## CsAlVO(PO4)2·H2O (P21/c)
r2SCAN+U results
largest spin moment within a sphere: 0.72 μB
best other order less best altermagnet: -0.3 meV per magnetic atom

## La5Co3 (P-1)
r2SCAN results
largest spin moment within a sphere: 1.41 μB

## FeSbO2F2 (C2/c)
r2SCAN+U results
largest spin moment within a sphere: 4.03 μB
best other order less best altermagnet: -4.7 meV per magnetic atom

## RbTl2CuBr5 (I4cm)
r2SCAN+U+rVV10 results
largest spin moment within a sphere: 0.35 μB
best other order less best altermagnet: -4.3 meV per magnetic atom

## NiCo2O6 (C2/m)
r2SCAN+U+rVV10 results
largest spin moment within a sphere: 1.03 μB

## RbFe(SO4)2 (P-3)
r2SCAN+U results
largest spin moment within a sphere: 4.07 μB

## VCuSi (Pnma)
r2SCAN results
largest spin moment within a sphere: 1.01 μB

## TaCrMn (Imma)
r2SCAN results
largest spin moment within a sphere: 2.15 μB
best other order less best altermagnet: -102 meV per magnetic atom

## B2 CoGa (Pm-3m)
r2SCAN results
largest spin moment within a sphere: 0.72 μB

## CeZnGa (P63/mmc)
r2SCAN results
largest spin moment within a sphere: 1.04 μB

## V4Cr3Fe2 (P-3m1)
r2SCAN results
largest spin moment within a sphere: 2.28 μB

## FeZnAl2 (P4/mmm)
r2SCAN results
largest spin moment within a sphere: 1.31 μB

## FeV2O6 (C2/m)
r2SCAN+U results
largest spin moment within a sphere: 3.37 μB

## ZrTi4Ga2 (Cmmm)
r2SCAN results
largest spin moment within a sphere: 0.65 μB

## FeRh3Ir12 (P4/mmm)
r2SCAN results
largest spin moment within a sphere: 3.21 μB

## NH4VBP2O8(OH) (P21/c)
r2SCAN+U results
largest spin moment within a sphere: 1.54 μB
mean spin splitting in the top 1 eV of filled states: 0.001 eV
mean spin splitting in the bottom 1 eV of empty states: 0.00 eV
best other order less best altermagnet: 0.0 meV per magnetic atom